First-principles data

formula	space group	case	method	remark	result
PtAu	Cmmm	(100) surface, 5.6 Å film	r2SCAN meta-GGA	doubtful	electronic DOS in a window of about ±0.2 eV centered on the Fermi energy 0.646 states/eV per atom
TaNi3	Pm-3n	Cu substituting for Ni, 1 in 24	r2SCAN+rVV10	-	substitution energy 0.2 eV